Simulation summary

We ran r2SCAN on the N self-interstitial in wurtzite gallium nitride (charge +2, C1 but nearly Cs symmetry) and found that its N–N bond length at the defect is 1.190 Å and its total spin moment m_spin is 1 μB.